Q: What does transition-state theory on rev-vdW-DF2//r²SCAN+rVV10 give for RuO4 adsorbed on amorphous SiO2 with 4.1 F per nm² (1.45 nm² cell) (remark: not checked against measurements; one patch of a glass that a learned potential made; the slab has a lower form)?
A: The Arrhenius activation energy of molecular desorption (250 °C) is 0.28 eV, the log10 of the rate constant of molecular desorption in s⁻¹ (150 °C) is 11.7, the log10 of the rate constant of molecular desorption in s⁻¹ (250 °C) is 12.4, the log10 of the rate constant of molecular desorption in s⁻¹ (350 °C) is 12.8 and the log10 of the rate constant of molecular desorption in s⁻¹ (450 °C) is 13.1.

Q: What does B3LYP-D4/C-PCM with no outer waters give for [Pb(NO₃)(H₂O)₄]⁺(aq) (roughly square pyramidal, singlet, ligand bound by 1 O; ligand, in any protonation state: nitrate)?
A: The bond length from Pb to the ligand's O is 2.593 Å, the shortest bond length from Pb to water is 2.582 Å and the longest bond length from Pb to water is 2.607 Å.

Q: What does ωB97M-V//ωB97X-D3(BJ) give for gaseous SnF4(NCMe) (name: (acetonitrile)tetrafluorotin)?
A: The F 2p share of the orbital emptied by vertical ionization is 82 %, the N 2p share of the orbital emptied by vertical ionization is 8 %, the C 2p share of the orbital emptied by vertical ionization is 7 % and the root-mean-square radius of the orbital emptied by vertical ionization is 2.3 Å.

Q: What does r2SCAN give for O-site Te in monoclinic HfO₂ in P2₁/c (on the O site with 4 Hf neighbours at a mean 2.20 Å, net spin 0 μB at charge +6 and 1 μB at charge +5) (remark: it has rearranged away from the named sites; one charge is never the lowest (negative U); an unsure charge correction; one vibration describes it poorly; the host also self-traps holes; such barriers missed their lab check, and real ones can be far lower)?
A: The classical capture barrier from the configuration-coordinate curves (hole capture at charge +5) is 0.24 eV and the Marcus capture barrier (hole capture at charge +5) is 0.18 eV.

Q: What does ωB97M-V//ωB97X-D3(BJ) give for the gas-phase dissociation SeH(NH2)⁺ → Se(NH2) + H⁺ (remark: not checked against measurements)?
A: The dissociation energy at 0 K is 7.84 eV.

Q: What does r2SCAN give for Ti-site Na in anatase (TiO₂) (remark: this charge state isn't settled)?
A: The distance from the Na atom to its nearest neighbour, O (charge +3) is 2.01 Å, the displacement of the Na atom from the lattice site (charge +3) is 0.72 Å, the distance from the Na atom to its nearest neighbour, O (charge +2) is 1.95 Å, the displacement of the Na atom from the lattice site (charge +2) is 0.84 Å, the distance from the Na atom to its nearest neighbour, O (charge +1) is 2.07 Å and the displacement of the Na atom from the lattice site (charge +1) is 0.07 Å.

Q: What does PBE0-D3(BJ)//ωB97X-D3(BJ) give for gaseous AlMe2(NiPr2) (name: (diisopropylamido)dimethylaluminium) (remark: not checked against measurements; the ion is at best metastable)?
A: The adiabatic electron affinity is -0.13 eV and the anion vertical detachment energy is 0.54 eV.

Q: What does DD-PBE0 on r²SCAN geometries give for an extra Li atom in amorphous SiO2 of low density (charge +1, mean over cells) (remark: not checked against measurements; the glass is a bond-switching model)?
A: The barrier to migrate 10 Å from its lowest site is 0.67 eV.

Task: estimate the HSE06-D3(BJ)//r²SCAN+rVV10 result for the reaction N-Hf(NEtMe)3* + NH3 → N-Hf(NH2)(NEtMe)2* + HNEtMe (co-reactant's ligand exchange; following N-H* + Hf(NEtMe)4 → N-Hf(NEtMe)3* + HNEtMe; the grafted Hf is bonded to one NH and one NH2 of the surface) on β-Si₃N₄(0001) substrate with reactive-site densities of 6.0 NH₂/nm² and 6.0 NH/nm² (1.50 nm² cell) (remark: not checked against measurements).
Answer: adsorption energy before reaction (negative if bound) -0.71 eV, reaction energy (from the separated reactants to the separated products) 0.03 eV, reaction energy (from the separated reactants to the separated products, at the best site found) -0.13 eV, reaction energy (from the separated reactants to the adsorbed products, before desorption) 0.00 eV and desorption energy of the gaseous product 0.03 eV

Q: What does r2SCAN give for the Σ53 (6-41)[11-2] symmetric tilt grain boundary in diamond-cubic Si (remark: may depend on the cell's size)?
A: The radius of the largest interstitial hole, to the nearest nucleus is 2.73 Å.

Q: What does r²SCAN+rVV10 give for single Mn atom on free-standing pristine h-BN monolayer (where it lands) (remark: this method missed its lab check)?
A: The distance from the sheet's mid-plane is 3.44 Å.

Task: estimate the HSE06 on r²SCAN geometries result for an O atom (neighbours Ga at 1.85 Å (which has 3 O), Zn at 1.90 Å (3 O), Zn at 1.97 Å (4 O); 3.13 Å from the defect) at an O vacancy (charge +1; the missing O was bonded to 1 Ga and 2 Zn; nearest metals Ga at 1.7 Å, Zn at 2.0 Å, Zn at 2.1 Å, Zn at 3.0 Å and Ga at 3.5 Å) in amorphous In-Ga-Zn oxide (In:Ga:Zn = 2:1:3) (remark: not checked against measurements; a learned potential made the glass; this form is never the stable one in HSE06).
Answer: isotropic ¹⁷O hyperfine coupling -38.7 MHz, principal ¹⁷O hyperfine value (smallest in size) -26.4 MHz, principal ¹⁷O hyperfine value (middle in size) -27.1 MHz and principal ¹⁷O hyperfine value (largest in size) -62.7 MHz